First-principles data

Q: What does transition-state theory on rev-vdW-DF2//r2SCAN+rVV10 give for the reaction [C6H4FN]H* + Hf(NMe2)4 → [C6H4FN]Hf(NMe2)3* + HNMe2 (Hf(NMe2)4 = tetrakis(dimethylamido)hafnium) at a full inhibitor layer of FC6H4NH2 (bound by FC6H4NH2 + OH* → C6H5NF* + H2O; 3.3 per nm²) on amorphous HfO$_{2}$ surface bearing 6.7 OH groups per nm² (surface cell area 1.19 nm², p = 10 Pa) (remark: not checked against measurements; an unconfirmed saddle; one patch of a glass that a learned potential made; other bonds change too; with estimated vibrations)?
A: The log10 of the net rate per site in s⁻¹ at 150 °C, ignoring competing reactions is -15.2, the log10 of the net rate per site in s⁻¹ at 250 °C, ignoring competing reactions is -13.7 and the log10 of the net rate per site in s⁻¹ at 350 °C, ignoring competing reactions is -12.7.

Task: estimate the transition-state theory on rev-vdW-DF2//r2SCAN+rVV10 result for the reaction MoO2Cl2 → MoO2Cl* + Cl* at a full inhibitor layer of butanoic acid (bound by nPrCOOH → C4H7O2* + ½ H2; 5.6 per nm²) on bare TiN(100) surface (surface cell area 1.78 nm², p = 10 Pa) (remark: not checked against measurements; from a constrained structure, not a true saddle; its electronic state is in doubt; the adsorbed precursor is ionized, so this holds only at about one per cell; the final products' energy is unknown; with estimated vibrations).
Answer: log10 of the net rate per site in s⁻¹ at 250 °C, ignoring competing reactions -29.5, log10 of the net rate per site in s⁻¹ at 400 °C, ignoring competing reactions -23.4 and log10 of the net rate per site in s⁻¹ at 550 °C, ignoring competing reactions -19.5

Q: What does transition-state theory on HSE06-D3(BJ)//r2SCAN+rVV10 give for the reaction AlH3(NMe3) → AlH3* + NMe3 (AlH3(NMe3) = trihydrido(trimethylamine)aluminium) at a full inhibitor layer of (dimethylamino)trimethylsilane (bound by SiMe3(NMe2) + H* → SiC3H9* + C2H7N; 2.8 per nm²) on amorphous SiO$_{2}$ surface bearing 4.1 OH groups per nm² (surface cell area 1.45 nm², p = 10 Pa) (remark: not checked against measurements; from a constrained structure, not a true saddle; one patch of a glass that a learned potential made; the products lie above the transition state; the slab has a lower form; with estimated vibrations)?
A: The log10 of the net rate per site in s⁻¹ at 150 °C, ignoring competing reactions is -2.9, the log10 of the net rate per site in s⁻¹ at 250 °C, ignoring competing reactions is -1.7 and the log10 of the net rate per site in s⁻¹ at 350 °C, ignoring competing reactions is -1.0.

Task: estimate the transition-state theory on rev-vdW-DF2//r2SCAN+rVV10 result for the reaction MoO2(acac)2 → MoO(acac)2* + O* (MoO2(acac)2 = bis(acetylacetonato)dioxomolybdenum) at a full inhibitor layer of butanethiol (bound by BuSH → C4H9S* + ½ H2; 6.1 per nm²) on clean W(110) (surface cell area 1.48 nm², p = 10 Pa) (remark: not checked against measurements; from a constrained structure, not a true saddle; the final products' energy is unknown; with estimated vibrations).
Answer: log10 of the net rate per site in s⁻¹ at 150 °C, ignoring competing reactions -72.6, log10 of the net rate per site in s⁻¹ at 250 °C, ignoring competing reactions -59.8 and log10 of the net rate per site in s⁻¹ at 350 °C, ignoring competing reactions -51.1

Q: What does transition-state theory on rev-vdW-DF2//r2SCAN+rVV10 give for the reaction Ru(tmm)(CO)3 → Ru(tmm)(CO)2* + CO* (Ru(tmm)(CO)3 = tricarbonyl(trimethylenemethane)ruthenium) at a full inhibitor layer of benzotriazole (bound by benzotriazole → C6H4N3* + ½ H2; 4.7 per nm²) on clean Cu(111) (surface cell area 1.48 nm², p = 10 Pa) (remark: not checked against measurements; a surface atom is drawn up, over an unknown barrier; from a constrained structure, not a true saddle; the final products' energy is unknown; with estimated vibrations)?
A: The log10 of the net rate per site in s⁻¹ at 150 °C, ignoring competing reactions is -32.5, the log10 of the net rate per site in s⁻¹ at 250 °C, ignoring competing reactions is -26.5 and the log10 of the net rate per site in s⁻¹ at 350 °C, ignoring competing reactions is -22.4.

Task: estimate the transition-state theory on rev-vdW-DF2//r2SCAN+rVV10 result for the reaction Hf(MeCp)2Me2 → C14H19Hf* + H* (by C-H scission; Hf(MeCp)2Me2 = dimethylbis(methylcyclopentadienyl)hafnium) at a full inhibitor layer of aniline (bound by aniline → C6H6N* + ½ H2; 1.9 per nm²) on bare Ru(0001) (1.57 nm² cell, gas at 10 Pa) (remark: not checked against measurements; assumes that the H is carried off; with estimated vibrations).
Answer: log10 of the net rate per site in s⁻¹ at 150 °C, ignoring competing reactions 3.9, log10 of the net rate per site in s⁻¹ at 250 °C, ignoring competing reactions 2.9 and log10 of the net rate per site in s⁻¹ at 350 °C, ignoring competing reactions 1.9